DFT results

Compound & Case & Theory & Remark & Maximum Hirshfeld spin moment on a single atom (Si), charge state 0 [Bohr magnetons] \\
\hline
Si vacancy with added H near the interface of SiO2 on Si(001) (model 3) & distance from interface 1 into the Si: 3.4 Å & HSE06 & one site in one model; its rebonding leaves an atom further out short of a bond & 0.57 \\